crystal & space group & system & method & remark & result \\
\hline
Langmuir–Hinshelwood step Ni(tmeda)Cl2* + Al(CH3)2Cl* → Ni(tmeda)Cl* + Al(CH3)2Cl2* on Al-terminated NiAl(100) & - & tmeda: tetramethylethylenediamine & optB88-vdW//rev-vdW-DF2 & the same calculation in rev-vdW-DF2 missed its lab check; the barrier may be far too high, as the path may not begin at the reactant's lowest pose & reaction barrier referenced to the separately adsorbed reactants 1.44 eV \\
unpassivated CuO(111) surface & - & reaction CuCl2(PMe3)* + 2 H* (on O) → Cu vacancy holding 2 H + CuCl2(PMe3)(g) at a top Cu atom (originally bonded to 3 O), simulation cell with a 1.39 nm² cross-section parallel to the surface & rev-vdW-DF2//r2SCAN+rVV10 & not checked against measurements; a state may be metastable; another spin state is close in energy; its electronic state is in doubt; r2SCAN+rVV10 distorts this crystal's cell & etch product desorption energy 2.29 eV \\
a-ZrO2/a-Al2O3 stack & - & O atom (bonded to 1 Al at 1.82 Å and 2 Zr at 2.08 to 2.13 Å; 2.5 Å from the defect's centre; at the interface) at an O vacancy (charge 0; 1.8 Å into the amorphous ZrO2 from the interface) in a stack & r2SCAN ΔSCF on HSE06 geometries & atoms' shifts narrowly missed their lab check; one small model of the interface & O 1s core-level shift relative to the same atom in the defect-free structure 0.10 eV \\
amorphous In-Zn oxide (In:Zn = 1:5) & - & O atom (bonded to 4 Zn; 3.76 Å from the defect) at interstitial H (charge -1; as a hydroxyl; nearest metals Zn at 2.4 Å, Zn at 2.4 Å, Zn at 2.4 Å, Zn at 2.6 Å and Zn at 2.7 Å) & LAK on r2SCAN geometries & such values missed their lab check; a learned potential made the glass; metals trap two of the electrons, and in HSE06 such forms are almost never as stable as charge +1; includes a lasting rearrangement of the glass & C_Q(¹⁷O) -1.53 MHz \\
outward diffusion of N at the Rh(100) surface & - & the most weakly bound atom of an adsorbed layer of 5.2 N atoms/nm² (3 per cell), with the others left on the surface, from its most stable site up to 2.15 Å deep to that on the surface & r2SCAN+rVV10 + harmonic transition-state theory on rescaled rev-vdW-DF2 geometries and vibrations & not checked against measurements & base-10 logarithm of the rate constant in s⁻¹ at 200 °C 11.9; base-10 logarithm of the rate constant in s⁻¹ at 300 °C 12.1; base-10 logarithm of the rate constant in s⁻¹ at 400 °C 12.3 \\
breakdown of C2H5 already adsorbed on Co/Si-terminated CoSi2(110) into CH3* and CH2* & - & - & rev-vdW-DF2 & - & length of the breaking C-C bond at the TS 2.07 Å; rigid-slab imaginary frequency at the first-order saddle point, given as a positive number 485 cm-1; q_Bader(ads) at the TS -0.76 e; ZPE(TS) − ZPE(reactant state) -0.09 eV \\
CH3CH(CH3)OH* dissociation to CH3CH(CH3)O* and H* on the Mo(110) surface with 2.3 preadsorbed EtCp ligands per nm² & - & 1.75 nm² of surface per periodic cell & harmonic transition-state theory on optB88-vdW//rev-vdW-DF2 & the same calculation in rev-vdW-DF2 missed its lab check on clean surfaces' barriers; any barrier to entering the layer is left out; may be too fast, as any rise to the separated fragments isn't counted & log10 of the reactive uptake coefficient at 300 °C, excluding site blocking by the layer -0.2 \\
amorphous InGaO_x (In/Ga = 1/2) & - & O atom (bonded to 2 In and 1 Ga; 3.69 Å from the defect) at interstitial H (charge +1; as a hydroxyl; nearest metals Ga at 2.6 Å, Ga at 2.6 Å, Ga at 2.7 Å, Ga at 3.1 Å and In at 3.3 Å) & r2SCAN meta-GGA & not checked against measurements; a learned potential made the glass; includes a lasting rearrangement of the glass; without the cell's charged background, about 0.2 eV higher per unit of positive charge; with the core hole its sign may differ & O 1s XPS binding energy shift (initial-state approximation) referenced to the mean of all O sites in the defect-free film 0.23 eV; ΔE_B(O 1s, initial state) with respect to the same site in the defect-free cell -0.01 eV \\
the gas-phase ligand exchange MoO2(acac)2 + Al(CH3)2Cl → MoO2(acac)Cl + Al(acac)(CH3)2 & - & acac: acetylacetonate & transition-state theory with Eckart tunneling on PBE0-D3(BJ)//ωB97X-D3(BJ) & not checked against measurements; overstated, as the saddle lies below the reactants & log10 k_HPL at 100 °C (k in cm³/molecule/s) -9.6; log10 k_HPL at 200 °C (k in cm³/molecule/s) -9.7; log10 k_HPL at 300 °C (k in cm³/molecule/s) -10.4; log10 k_HPL at 400 °C (k in cm³/molecule/s) -11.1 \\
aqueous conversion of [Si(C9H6NO)(OH)4]⁻ (trigonal bipyramidal, singlet, ligand bound by 1 phenolic O) to [Si(C9H6NO)(OH)4]⁻ (octahedral, singlet, ligand bound by 1 phenolic O and 1 ring N) & - & ligand, in any protonation state: 8-hydroxyquinolinate & ωB97M-V/SMD//B3LYP-D4 with 12 explicit outer waters and a learned potential's vibrations & not checked against measurements; unsure by about 10 kJ/mol & standard Gibbs energy change (ΔG°, 25 °C) 4.0 kJ mol⁻¹ \\
MgZnSe2 & P-4m2 & interstitial Ru, an ordered alloy, in the growth that favours it most, with chemical potentials relative to the elements of 0 eV for Ru & r2SCAN+rVV10 with HSE06 band edges & a lower state may be missing; an unsure finite-size correction; not checked against measurements & formation energy at the VBM for charge state +3 0.91 eV \\
gas-phase abstraction by O from Cu(N,N'-dimethylacetamidinate), giving Cu(CH3NC(CH3)NCH2) + OH & - & Me-amd: N,N'-dimethylacetamidinate & CCSD(T)//ωB97X-D3(BJ) & the same calculation in ωB97M-V missed its lab check on transition metals' reaction enthalpies & enthalpy of reaction at 298 K -92.4 kJ mol⁻¹ \\